Within PET-MAD-S 1.6 (machine-learned potential), CaMg3C6 [Pm, #6] is found to have a bulk modulus of 89 GPa.